Calculated properties

| formula | case | functional | nearest-neighbour distance dNN of As (neighbour: Mo), charge 0 [angstrom] | As displacement from the ideal lattice site, charge state 0 [angstrom] |
|---|---|---|---|---|
| 2H-MoTe2 | As dopant on a Te site (As_Te) | r2SCAN+rVV10 | 2.52 | 0.13 |